Simulation summary

DFT-r2SCAN gives Ti substituting for Ni at the Σ5 (210)[001] symmetric tilt grain boundary in fluorite NiSi2 (one solute atom per 1.30 nm²) (remark: not checked against measurements) a segregation energy from its most stable form, off the lattice sites beside an empty Ni site, in bulk NiSi2 (negative if bound) (most stable site) of -2.05 eV.